formula; symmetry; system; method; remark; F–Si stretching force constant for the nearest Si atom [eV/Å²]; F–Si stretching force constant for the 2nd to 3rd nearest Si atoms [eV/Å²]; bond-stretching force constant k between F and its 4th closest Si atom [eV/Å²]
4H-SiC; P63mc; F on C's site, 4H polytype, hexagonal (h) C site, charge +3; HSE06; rough, as a distortion around the defect is nearly unstable; -1.2; -3.0; -2.4